Calculated properties

When pyrite-type ZnSe2 (uniaxially strained by -3% along [110]) is calculated with HSE06@PBE, the computed electronic band gap is 1.5 eV.